Computed values

InSbTe₃ (space group R3m), +2% uniaxial strain along [11-20] / PBE+D3(BJ) / cell parameter a: 4.284 Å / cell parameter along the c axis: 28.87 Å / mass density: 6.645 g/cc / mean nearest-neighbour distance: 2.976 Å / minimum first-shell distance around In: 2.911 Å / first-shell In bond distance (max.): 3.135 Å
CoCu₂Sn (space group Pmmn) / PET-OMat-S (machine-learned potential) / volume per atom: 13.7 Å³ per atom